| Crystal | Space group | Functional | Remark | Magnetic moment [μB/atom] |
|---|---|---|---|---|
| HgBe$_{2}$Te$_{3}$ | Cc, monoclinic | HSE06 | - | 0.00 |
| Ba$_{2}$Ga$_{2}$O$_{5}$ | Pbca, orthorhombic | r2SCAN | - | 0.00 |
| Li$_{2}$Ti$_{4}$O$_{9}$ | P$\bar{3}$c1, trigonal | r2SCAN+rVV10 | - | 0.00 |
| HoPdGa | Pnma, orthorhombic | PBEsol | 4f moments left out | 0.00 |
| CrV$_{2}$S$_{4}$ | C2/m, monoclinic | r2SCAN | - | 0.00 |
| lead(II,IV) oxide | Pbam, orthorhombic | HSE06 | - | 0.00 |
| Li$_{2}$Ti$_{3}$NbN$_{6}$ | C2/m, monoclinic | r2SCAN | - | 0.00 |
| ScV$_{2}$O$_{6}$ | Cm, monoclinic | r2SCAN+U | the magnetic order is undecided | 0.11 |
| AgNbS$_{2}$ | P6$_{3}$/mmc, hexagonal | r2SCAN+rVV10 | - | 0.00 |
| Sc$_{3}$Ga$_{4}$ | Immm, orthorhombic | r2SCAN+rVV10 | the magnetic order is undecided | 0.00 |
| LaCu$_{3}$ | Cmcm, orthorhombic | r2SCAN | - | 0.00 |
| Hf3Si2 | P4/mbm | r2SCAN | - | 0.00 |